DFT results

HSE06 gives a (100) film of Sr2Pd2Ga (about 10 Å thick, orientation given in the ordered crystal's axes, with barium in place of the outermost strontium) a density of states N(E) averaged over approximately EF ± 0.2 eV of 0.466 states/eV per atom.